Simulation summary

P substitution for Si at the Si-terminated NiSi₂(111) ∥ Ti-terminated TiN(111) CSL interface, one solute atom per 0.88 nm², matched at 7:12 surface cells, rotated by 10.9°, TiN strained by -2.8% and -2.8%
functional: RPBE
remark: not checked against measurements; an idealized interface, with no sites tried inside the TiN
E_seg,min (from a substitutional site in bulk NiSi₂, negative if bound): -0.74 eV

HfO₂ (polar orthorhombic Pca2₁) doped with Er on 6.25% of the cation sublattice and charge-balanced by vacancies on 1.56% of O sites, clamped to the polar phase's (001) plane at 0% biaxial strain, in its own lowest orientation, one quasi-random Hf30Er2O63 cell
functional: r2SCAN+rVV10
effective coordination number of Er: 6.4
mean bond distance of Er to its bonded neighbours: 2.245 Å
effective coordination number of Hf: 6.7
mean bond distance of Hf to its bonded neighbours: 2.129 Å
effective coordination number of O: 3.4
mean bond distance of O to its bonded neighbours: 2.133 Å

a-In-Ga-O (cation ratio In:Ga = 1:2), O atom (of a hydroxyl; neighbours Ga at 1.87 Å (which has 4 O), Ga at 2.20 Å (5 O), Ga at 2.31 Å (5 O); H at 1.008 Å; 1.01 Å from the defect) at interstitial H (charge +1; as a hydroxyl; nearest metals Ga at 2.2 Å, Ga at 2.4 Å, Ga at 2.7 Å, Ga at 2.7 Å and Ga at 2.8 Å)
functional: LAK on r2SCAN geometries
remark: such values missed their lab check; a learned potential made the glass; includes a lasting rearrangement of the glass; the sign means little, as η is near 1
C_Q (e²qQ/h) of ¹⁷O: 4.48 MHz
quadrupole asymmetry parameter η: 0.95

orthorhombic Mo₂C (Pbcn), iridium interstitial (Irᵢ)
functional: PBEsol on r2SCAN geometries
remark: not checked against measurements; a lower, disordered structure isn't counted
dissolution energy of Ir, referenced to bulk Ir: 5.70 eV